* MgCu2Zn6 (C2/m): HISS electronic density of states near the Fermi level (within about 0.4 eV) 0.204 states/eV per atom
* Ti8FeCo7 (I4/mmm), close pair: r²SCAN electronic density of states near the Fermi level (within about 0.4 eV) 0.576 states/eV per atom, electron spin polarization in an energy window around EF 60.49 %, total spin magnetic moment of the cell 12.32 Bohr magnetons, largest local magnetic moment (spin contribution) 1.430 Bohr magnetons, binding energy Eb of the defect pair (negative for attraction) 0.015 eV
* Y9Al3N2 (P-3m1), neutral N interstitial, 28-atom cell: HISS electronic density of states near the Fermi level (within about 0.4 eV) 0.485 states/eV per atom
* ordered Hf0.5Ti0.5VGe (I4mm): optB88-vdW electronic density of states near the Fermi level (within about 0.4 eV) 0.641 states/eV per atom
* HfZrNb2Sn2 (I4mm), Sb substituting for Sn (next to 4 Hf, 4 Nb and 1 Zr), 1 in 10: r2SCAN+rVV10+SOC electronic density of states near the Fermi level (within about 0.4 eV) 0.496 states/eV per atom
* Ca3YHf2As6 (C2/m), neutral Ca vacancy (site 2 of 2), 36-atom cell: PBEsol electronic density of states near the Fermi level (within about 0.4 eV) 0.383 states/eV per atom
* cubic CrN, Al substituting for Cr (Al_Cr), 25% Al: r²SCAN (remark: not the ground state) electronic density of states near the Fermi level (within about 0.4 eV) 0.272 states/eV per atom, electron spin polarization in an energy window around EF 82.27 %, total spin magnetic moment of the cell 8.941 Bohr magnetons, largest local magnetic moment (spin contribution) 2.609 Bohr magnetons
* Mn4AlSnC2 (P-6m2), neutral C vacancy (V_C), 32-atom cell: HISS (remark: not the ground state) electronic density of states near the Fermi level (within about 0.4 eV) 0.302 states/eV per atom, electron spin polarization in an energy window around EF 7.31 %, total spin magnetic moment of the cell 52.64 Bohr magnetons, largest local magnetic moment (spin contribution) 3.661 Bohr magnetons
* CuIn2Bi2 (C2/c): r2SCAN+SOC electronic density of states near the Fermi level (within about 0.4 eV) 0.379 states/eV per atom
* Zr10Ga3Bi3 (P-62m), neutral Zr vacancy (next to 2 Bi, 3 Ga and 10 Zr), 32-atom cell: HSE06 electronic density of states near the Fermi level (within about 0.4 eV) 0.470 states/eV per atom
* LaZn2Al2 (I4/mmm): r²SCAN electronic density of states near the Fermi level (within about 0.4 eV) 0.298 states/eV per atom
* Ti3Co2Cu3 (P-62m), Au substituting for Cu (Au_Cu), 1 in 9: LDA electronic density of states near the Fermi level (within about 0.4 eV) 0.728 states/eV per atom
* IrCo (R3m): LDA (remark: not the ground state) electronic density of states near the Fermi level (within about 0.4 eV) 1.376 states/eV per atom, electron spin polarization in an energy window around EF -15.28 %, largest local magnetic moment (spin contribution) 1.561 Bohr magnetons
* trirutile WV2O6, Mn substituting for W (Mn_W), 1 in 4: r2SCAN+rVV10 electronic density of states near the Fermi level (within about 0.4 eV) 0.365 states/eV per atom, electron spin polarization in an energy window around EF 99.12 %, total spin magnetic moment of the cell 17 Bohr magnetons, largest local magnetic moment (spin contribution) 3.701 Bohr magnetons
* Os5Ru4As6 (R3): N12 electronic density of states near the Fermi level (within about 0.4 eV) 0.735 states/eV per atom
* Pt7Cu (Fm-3m), Hf substituting for Cu, 1 in 4: r2SCAN+SOC (remark: doubtful) electronic density of states near the Fermi level (within about 0.4 eV) 1.007 states/eV per atom
* Ti2In5 (P4/mbm): r2SCAN+SOC electronic density of states near the Fermi level (within about 0.4 eV) 0.620 states/eV per atom
* NiAs-type AlAs (P63/mmc), Ge substituting for As, 1 in 36: PBEsol electronic density of states near the Fermi level (within about 0.4 eV) 0.256 states/eV per atom
* TaNi2S3 (P2_1/m): rev-vdW-DF2 electronic density of states near the Fermi level (within about 0.4 eV) 0.641 states/eV per atom
* NbCo6Al5 (Cmmm), neutral Co vacancy (V_Co) (next to 6 Al, 6 Co and 2 Nb), 36-atom cell: PBEsol electronic density of states near the Fermi level (within about 0.4 eV) 0.591 states/eV per atom, electron spin polarization in an energy window around EF 13.01 %, total spin magnetic moment of the cell 3.379 Bohr magnetons, largest local magnetic moment (spin contribution) 0.355 Bohr magnetons
* double perovskite Ba2LiOsO6, neutral Li vacancy (V_Li), 40-atom cell: PBEsol electronic density of states near the Fermi level (within about 0.4 eV) 0.457 states/eV per atom
* Ca2IrRhGe4 (Amm2), Bi substituting for Ge (Bi_Ge) (next to 1 Ge, 2 Ir and 1 Rh), 1 in 16: r2SCAN+SOC electronic density of states near the Fermi level (within about 0.4 eV) 0.403 states/eV per atom
* Ca2Pt3CuGa4 (P-4m2), Ag substituting for Cu (Ag_Cu), 1 in 4: HISS electronic density of states near the Fermi level (within about 0.4 eV) 0.351 states/eV per atom
* NbRh3 (Pm-3m), Ta substituting for Rh (Ta_Rh), 8.33% Ta: HSE06 electronic density of states near the Fermi level (within about 0.4 eV) 0.481 states/eV per atom
* Hf3Si2 (P4/mbm), Ni substituting for Hf (Ni_Hf) (4-fold site), 1 in 18: PBEsol electronic density of states near the Fermi level (within about 0.4 eV) 0.643 states/eV per atom
* Pd2BiTe3 (P-3m1), Se substituting for Te (Se_Te), 1 in 18: HSEsol electronic density of states near the Fermi level (within about 0.4 eV) 0.389 states/eV per atom
* Hf2GaN (R-3m): SCAN+rVV10 electronic density of states near the Fermi level (within about 0.4 eV) 0.327 states/eV per atom
* AuAg2S2 (I4/mmm), Se substituting for S (Se_S), 1 in 10: HSE06+D3(BJ) electronic density of states near the Fermi level (within about 0.4 eV) 0.181 states/eV per atom
* V7Sn (I4/mmm), Cr substituting for vanadium (Cr_V) (8-fold site), 1 in 28: SCAN+rVV10 electronic density of states near the Fermi level (within about 0.4 eV) 1.090 states/eV per atom
* InAl5P4Sb2 (P3m1): r²SCAN electronic density of states near the Fermi level (within about 0.4 eV) 0.082 states/eV per atom
* Au3Ag (I4/mmm): PBEsol electronic density of states near the Fermi level (within about 0.4 eV) 0.277 states/eV per atom
* Ca2LaSe3 (P-3m1): PBEsol electronic density of states near the Fermi level (within about 0.4 eV) 0.289 states/eV per atom